First-principles data

compound & space group & method & remark & ΔH$_{mix}$ relative to TiNiSn (F-43m) and ZrNiSn (F-43m) [meV per atom] \\
\hline
ZrTiNi2Sn2 & P-4m2 & PBE & doubtful: it includes the strain energy of another functional's geometry & 14.80 \\